Simulation summary

| Compound | Space group | Case | Functional | Remark | Formation enthalpy [eV] |
|---|---|---|---|---|---|
| Zn4S3Se | P3m1 | neutral vacancy on the S sublattice (site 3 of 3), 32-atom simulation cell, with respect to the elemental phases | r²SCAN+rVV10 | - | 4.32 |
| rock-salt CsCl | Fm-3m | neutral Cl vacancy, 32-atom cell, Cs-rich | MACE-MPA-0 (machine-learned potential) | - | -0.16 |
| Li6AgZn | R-3m | neutral Li self-interstitial, 32-atom simulation cell, with respect to the elemental phases | PBE | doubtful: it includes the strain energy of another functional's geometry | 1.07 |
| potassium metatantalate | P4/mmm | neutral vacancy on the Ta sublattice, -1% biaxial (001) strain, 30-atom supercell, elemental reference states | MACE-MPA-0 (machine-learned potential) | - | 17.32 |
| TaNbCN | R3m | neutral O interstitial, 28-atom cell, from the pure elements | PBE | doubtful: it includes the strain energy of another functional's geometry | 0.81 |
| NbWC2 | P-6m2 | neutral vacancy on the Nb sublattice, 32-atom simulation cell, with respect to the elemental phases | r2SCAN | - | 3.91 |
| Ca2NI | R-3m | neutral vacancy on the N sublattice, 28-atom simulation cell, with respect to the elemental phases | PBE | doubtful: it includes the strain energy of another functional's geometry | 3.43 |
| InAl2P2As | P3m1 | neutral As-on-Al antisite (next to 3 As and 1 P), 54-atom cell, from the pure elements | PBEsol | doubtful | 2.25 |